Crystal	Symmetry	Theory	Result
orthorhombic Al$_{7}$Os$_{3}$Y$_{2}$Si$_{2}$	Cmcm, #63	a learned potential, Reuss's bound at 300 K, on a structure that the potential relaxed and DFT didn't	MLFF Reuss bound on the bulk modulus at room temperature 138.3 GPa
tetragonal PdK$_{3}$H$_{3}$	P4/mbm, #127	r²SCAN+rVV10	formation energy from the elements -0.29 eV atom⁻¹